β-Si3N4(10-10) with 4.5 NH2 and 4.5 NH per nm², in which F has replaced 1.5 NH2 per nm², simulation cell with a 1.32 nm² cross-section parallel to the surface / r2SCAN+rVV10 / average Bader charge, before surface modification, on surface Si atoms that receive 1 added F 3.21 e / mean atoms-in-molecules (AIM) Bader charge after the modification for surface Si having 1 added F in its coordination shell 3.26 e / average backbond length to N before the modification for surface Si bound to 1 of the added F (intact backbonds only) 1.733 Å / avg. Si-N back bond length, modified surface, intact bonds, surface Si with 1 added F 1.710 Å